DFT results

Calculations on Pb2ZnO2Cl2 (space group C2/m) with rev-vdW-DF2 yield an electron effective mass of 0.47 m₀.
With SG4, we obtain for an In substitutional on Cd (site 2 of 3) in ordered Cd$_{0.5}$Zn$_{0.5}$Te (space group C2, No. 5) (1 out of 9) (remark: doubtful) a ΔE$_{sub}$ of 0.99 eV.
With r2SCAN+rVV10, we obtain for MoHfO$_{4}$ (space group I4$_{1}$/amd, No. 141) a largest atomic spin magnetic moment of 1.439 Bohr magnetons.
Calculations on the In$_{5}$Au$_{3}$Sb(010) surface (space group Imm2, No. 44) (20.9-Å-thick slab) with HSE06 hybrid DFT yield a calculated VBM–CBM gap of 0.00 eV.
Calculations on VMo4Si10 (space group I4/mmm) with HSE06 hybrid DFT yield a density of states within about 0.4 eV of the Fermi energy of 0.154 states/eV per atom.
Calculations on Nb$_{4}$Pb$_{2}$SrBa$_{2}$O$_{15}$ (space group P3m1, No. 156) with r2SCAN meta-GGA yield an E$_{f}$ of -2.88 eV atom⁻¹.
Calculations on ordered TaW$_{0.8}$Mo$_{0.2}$ (space group P4/mmm, No. 123) with DFT (PBEsol) yield a C33 of 389.0 GPa, a C44 of 74.58 GPa, a Poisson's ratio (Voigt–Reuss–Hill average) of 0.358, a longitudinal wave speed c$_{L}$ in a polycrystal of 4.595 km s⁻¹, a speed of sound (shear waves, polycrystal) of 2.160 km s⁻¹ and a Θ$_{D}$ (elastic) of 284.6 K.
With AM05, we obtain for Lu$_{3}$La$_{5}$Si$_{8}$O$_{28}$ (space group P1, No. 1) a calculated VBM–CBM gap of 4.67 eV.
With PBEsol+DMFT, we obtain for NiMg$_{5}$ (space group P4/mmm, No. 123) a maximum PM-phase persistent d-shell moment of 0.048 Bohr magnetons, a largest instantaneous d-shell magnetic moment of 0.817 Bohr magnetons and a ratio of the quasiparticle effective mass to the band mass of 1.069.
Calculations on the neutral Cu vacancy in CuKH$_{2}$ (space group I$\bar{4}$2d, No. 122) (32-atom host supercell) with r2SCAN meta-GGA yield an average outward displacement of the defect's nearest neighbors of 0.092 angstrom and a maximum change in position of a host atom of 0.565 angstrom.
Calculations on Pt substituting for Ir in Rb3IrO4 (space group I4/mmm) (1 in 4) with r2SCAN meta-GGA (remark: doubtful) yield a ΔE$_{sub}$ of 1.24 eV.
With SevenNet-0 (machine-learned potential), we obtain for Ga$_{3}$InZn$_{2}$Mg$_{12}$ (space group P$\bar{6}$, No. 174) a K$_{0}$ of 41 GPa.
Calculations on a Ge substitutional on Si in Ni$_{2}$USi$_{2}$ (space group Fmmm, No. 69) (1 out of 12) with DFT-LDA yield a density of states within about 0.4 eV of the Fermi energy of 1.578 states/eV per atom, a spin polarisation of the electronic states near the Fermi level of 0.65 %, a total spin magnetic moment of the cell of 0.192 Bohr magnetons and a largest atomic spin magnetic moment of 1.514 Bohr magnetons.
Calculations on a Bi substitutional on As (site 1 of 4) in ordered Ga$_{0.75}$Al$_{0.25}$As (space group P3m1, No. 156) (1 out of 16) with HSE06@PBE yield a calculated width of the largest electronic gap close to E$_{F}$ of 1.019 eV and a calculated energy of the lowest unoccupied state relative to the highest occupied state of 1.019 eV. Measurements on Ga0.75Al0.25As (alloy, F-43m) find a band gap of 1.81 eV (film, 300 K, direct, reflectivity).
Calculations on MgRu2Al3 (space group P4/mmm) with SevenNet-l3i5 (machine-learned potential) yield a C44 of 43.57 GPa, a Poisson's ratio (Voigt–Reuss–Hill average) of 0.324, a longitudinal wave speed c$_{L}$ in a polycrystal of 5.665 km s⁻¹, a speed of sound (shear waves, polycrystal) of 2.890 km s⁻¹ and a Θ$_{D}$ (elastic) of 388.7 K.
With TASK, we obtain for a two-dimensional crystal of Pb$_{2}$KC$_{2}$O$_{6}$F (space group P6$_{3}$/mmc, No. 194) (1L) a CBM depth below vacuum of 0.68 eV.